Calculated properties

Q: What does LDA give for H4SnN2F2 (#12)?
A: The ΔHf is -1.37 eV per atom.

Q: What does r2SCAN give for MgAl2Se4 (#111) (remark: doubtful)?
A: The hole effective mass mh* harmonically averaged over directions is 0.886 m0.